DFT results

Task: estimate the r2SCAN result for Zn3Ag9La in C2/m.
Answer: Zn 3d orbital occupancy per atom 10 and DOS-weighted average of E − EF over occupied Zn 3d states -7.62 eV

Task: estimate the r2SCAN+rVV10 result for Ca2SrBa3S6 in C2/m.
Answer: ΔHf -2.4 eV atom⁻¹

Q: What does r2SCAN give for In4Ag2PtBa in R-3m?
A: The volume is 25 A^3/atom.

Q: What does r2SCAN+rVV10 give for C12H12Cl2CuN4O10 in P-1?
A: The N 2p orbital occupancy per atom is 3.8, the occupied N 2p band centre relative to the VBM is -5.56 eV, the H 1s orbital occupancy per atom is 0.6, the occupied H 1s band centre relative to the VBM is -6.64 eV, the Cl 3p orbital occupancy per atom is 1.4 and the occupied Cl 3p band centre relative to the VBM is -8.00 eV.